Computed values

| formula | case | functional | remark | result |
|---|---|---|---|---|
| amorphous HfO2 with 6.7 OH/nm² | reaction [C6H5O3P]H* + HfCl4 → [C6H5O3P]HfCl3* + HCl at a full inhibitor layer of phenylphosphonic acid (bound by PhPO3H2 + OH* → PC6H5O3* + H* + H2O; 3.3 per nm²), less one molecule per cell,, simulation cell cross-section 1.19 nm² | rev-vdW-DF2//r2SCAN+rVV10 | not checked against measurements; one patch of a glass that a learned potential made | transition-state energy (relative to the separated reactants) -0.60 eV; activation barrier (from the adsorbed state) 0.70 eV; reaction energy (from the separated reactants to the adsorbed products) -0.83 eV; reaction energy (from the separated reactants to the separated products) -0.56 eV |
| bare W(110) | NH3 adsorbed on a full inhibitor layer of butanethiol (bound by BuSH → C4H9S* + ½ H2; 6.1 per nm²), 1.48 nm² cell, gas at 10 Pa | transition-state theory on optB88-vdW//r2SCAN+rVV10 | r2SCAN+rVV10 missed its lab check on layers' densities and losses; includes a rearrangement of the surface | log10 of the equilibrium fractional coverage by the intact molecule, ignoring reactions (250 °C) -12.0 |
| amorphous Al2O3 with 7.2 OH/nm² | MoO2Cl2 adsorbed on a full inhibitor layer of butylsilane (bound by SiH3(nBu) + H* → SiC4H11* + H2; 2.7 per nm²), A = 1.11 nm², P = 10 Pa | transition-state theory on r2SCAN+rVV10 | not checked against measurements; one patch of a glass that a learned potential made; the slab has a lower form; with estimated vibrations | log10 of the equilibrium fractional coverage by the intact molecule, ignoring reactions (400 °C) -8.3 |
| θ-TaN(0001) with every next-layer N site taken by NH | reaction N-H* + SiMe3(NMe2) → N-SiMe3* + HNMe2 (SiMe3(NMe2) = (dimethylamino)trimethylsilane), A = 0.89 nm², P = 10 Pa | transition-state theory on optB88-vdW//r2SCAN+rVV10 | r2SCAN+rVV10 missed its lab check on sticking probabilities; a structure isn't fully relaxed; its electronic state is in doubt | Arrhenius activation energy of the reaction from the adsorbed state (250 °C) 2.96 eV; log10 of the rate constant of the reaction from the adsorbed state in s⁻¹ (250 °C) -18.9; log10 of the reverse rate constant in s⁻¹ (250 °C) -17.9; log10 of the reaction probability per collision (250 °C) -29.9 |
| amorphous MoO3 with 4.1 OH per nm² (a model of molybdenum's native oxide) | reaction O-[C4H12NSi]* + HfCl4 → O-HfCl3* + [C4H12NSi]Cl at a full inhibitor layer of bis(dimethylamino)dimethylsilane (bound by SiMe2(NMe2)2 + H* → SiC4H12N* + C2H7N; 2.0 per nm²), 1.46 nm² cell | r2SCAN+rVV10 | an unconfirmed saddle; one patch of a glass that a learned potential made | reacting Si-Cl distance at the transition state 3.18 Å; reacting Hf-O distance at the transition state 2.24 Å; reacting Si-O distance at the transition state 2.89 Å; reacting Hf-Cl distance at the transition state 2.41 Å |
| pristine Ru(0001) | reaction TiBr4 → TiBr4* (between the inhibitors) at a full inhibitor layer of (dimethylamino)trimethylsilane (bound by SiMe3(NMe2) → SiC5H14N* + ½ H2; 1.9 per nm²), A = 1.57 nm², P = 10 Pa | transition-state theory on r2SCAN+rVV10 | not checked against measurements; from a constrained structure, not a true saddle; other bonds change too; the adsorbed precursor is ionized, so this holds only at about one per cell; the inhibitors move aside, over an unknown barrier; the product can fall back, so it assumes a further step that takes 1 s; the top may be a constrained point on the way into the layer; with estimated vibrations | log10 of the net rate per site in s⁻¹, ignoring competing reactions (250 °C) 4.1; log10 of the net rate per site in s⁻¹, ignoring competing reactions (400 °C) 4.0; log10 of the net rate per site in s⁻¹, ignoring competing reactions (550 °C) 2.6 |
| amorphous SiO2 with 4.1 OH per nm² | reaction O-H* + Cu(hfac)2 → O-Cu(hfac)* + Hhfac (Cu(hfac)2 = bis(hexafluoroacetylacetonato)copper) at a full inhibitor layer of (dimethylamino)trimethylsilane (bound by SiMe3(NMe2) + H* → SiC3H9* + C2H7N; 2.8 per nm²), less one molecule per cell,, 1.45 nm² cell | r2SCAN+rVV10 | an unconfirmed saddle; one patch of a glass that a learned potential made; the slab has a lower form | Bader charge of the reacting H atom at the transition state 0.68 e; Bader charge of the reacting Cu atom at the transition state 1.26 e |
| pristine Cu(111) | bis(ethylcyclopentadienyl)ruthenium adsorbed on a full inhibitor layer of butyl(dimethylamino)dimethylsilane (bound by SiMe2(nBu)(NMe2) → SiC8H20N* + ½ H2; 1.3 per nm²), less one molecule per cell,, A = 1.48 nm², P = 10 Pa | transition-state theory on rev-vdW-DF2//r2SCAN+rVV10 | not checked against measurements; with estimated vibrations | log10 of the equilibrium fractional coverage by the intact molecule, ignoring reactions (250 °C) -6.1 |
| clean (100) surface of TiN | reaction [C3H4F3S]* + Ru(tmm)(CO)3 → [C3H4F3S]Ru(tmm)(CO)2* + CO (Ru(tmm)(CO)3 = tricarbonyl(trimethylenemethane)ruthenium) at a full inhibitor layer of CF3C2H4SH (bound by CF3C2H4SH → C3H4SF3* + ½ H2; 5.6 per nm²), A = 1.78 nm², P = 10 Pa | transition-state theory on rev-vdW-DF2//r2SCAN+rVV10 | not checked against measurements; from a constrained structure, not a true saddle; the final products' energy is unknown; with estimated vibrations | log10 of the net rate per site in s⁻¹, ignoring competing reactions (150 °C) -100.6; log10 of the net rate per site in s⁻¹, ignoring competing reactions (250 °C) -81.9; log10 of the net rate per site in s⁻¹, ignoring competing reactions (350 °C) -69.1 |
| clean C54-TiSi2(001) | reaction C4H12NSi* + H2O → C4H13NSi + OH* at a full inhibitor layer of bis(dimethylamino)dimethylsilane (bound by SiMe2(NMe2)2 → SiC4H12N* + C2H6N*; 1.3 per nm²), simulation cell cross-section 1.57 nm² | r2SCAN+rVV10 | the slab has a lower form | zero-point correction to the transition-state energy (relative to the separated reactants) -0.08 eV |
| AlN(0001), with NH2 on three in four of the top Al atoms and NH3 on the rest, carrying the product of N-H* + MoO2(acac)2 → N-MoO(OH)(acac)2* | reaction MoO(OH)(acac)2* + H2 → MoHO(OH)(acac)* + Hacac, A = 1.00 nm², P = 10 Pa | transition-state theory on optB88-vdW//r2SCAN+rVV10 | not checked against measurements; the polar slab has an unscreened field; the precursor's own reaction is doubtful; with estimated vibrations | Arrhenius activation energy of desorption of the gaseous product (250 °C) 0.98 eV; log10 of the rate constant of desorption of the gaseous product in s⁻¹ (250 °C) 7.7 |
| hydroxylated monoclinic ZrO2(-111), with 4.5 bridging OH per nm², carrying the product of Mo(C6H6)2 → Mo(C6H6)* + C6H6 | reaction Mo(C6H6)* + H2 → Mo(H2)* + C6H6 (with the co-reactant's H-H bond parted), simulation cell cross-section 1.33 nm² | HSE06-D3(BJ)//r2SCAN+rVV10 | not checked against measurements; the precursor's own reaction is doubtful | reaction energy (from the separated reactants to the separated products) 2.27 eV; reaction energy (from the separated reactants to the separated products, with the surface annealed) 1.82 eV |
| Ge(100)-(2×1), with one H on each dimer atom | reaction Ge-H* + MoOCl4 → Ge-(MoOCl4·H)*, 1.28 nm² cell, gas at 10 Pa | transition-state theory on r2SCAN+rVV10 | this method missed its lab check on sticking probabilities; a higher saddle may lie on the way; an electron probably moves on adsorption; with estimated vibrations | log10 of the prefactor of the reaction from the adsorbed state in s⁻¹ (250 °C) 12.1; log10 of the rate constant of the reaction from the adsorbed state in s⁻¹ (250 °C) 2.2 |
| Si(100)-2×1 fully covered by H–Si–Si–NH2 dimers with the same orientation along the row | reaction N-H* + HfCl4 → N-HfCl3* + HCl at a full inhibitor layer of butanethiol (bound by BuSH + NH2* → C4H9S* + NH3; 3.4 per nm²), less one molecule per cell,, A = 1.18 nm², P = 10 Pa | transition-state theory on r2SCAN+rVV10 | not checked against measurements; from a constrained structure, not a true saddle; with estimated vibrations | Arrhenius activation energy of the reaction from the adsorbed state (250 °C) 1.55 eV; log10 of the prefactor of the reaction from the adsorbed state in s⁻¹ (250 °C) 14.3; log10 of the rate constant of the reaction from the adsorbed state in s⁻¹ (250 °C) -0.7; log10 of the reverse rate constant in s⁻¹ (250 °C) 10.9; log10 of the reaction probability per collision (250 °C) -5.4 |
| bare W(110) versus hydroxylated rutile SnO2(110), with 4.7 terminal OH and 4.7 bridging OH per nm² | initial uptake of tetrakis(dimethylamido)hafnium with no inhibitor, at 10 Pa precursor | transition-state theory on optB88-vdW//r2SCAN+rVV10 (no better than guessing on published processes) | r2SCAN+rVV10 missed its lab check on sticking probabilities; first steps on ideal surfaces, not a film's selectivity; this approach missed its lab check on selectivity; uptake on SnO2 may be too high; uptake on W(110) may be too high | log10 of the uptake rate on W(110) over that on SnO2 (150 °C) 0.0; log10 of the uptake rate on W(110) over that on SnO2 (250 °C) 0.0; log10 of the uptake rate on W(110) over that on SnO2 (350 °C) 0.0 |
| bare Cu(111) vs. a-SiO2 (4.1 OH/nm²) | initial uptake of tetraisopropoxohafnium with no inhibitor, at 10 Pa precursor | transition-state theory on r2SCAN+rVV10 (no better than guessing on published processes) | this method missed its lab check on sticking probabilities; first steps on ideal surfaces, not a film's selectivity; one patch of a glass that a learned potential made; the slab has a lower form; this approach missed its lab check on selectivity; uptake on Cu(111) may be too high | log10 of the uptake rate on Cu(111) over that on SiO2 (350 °C) 0.0 |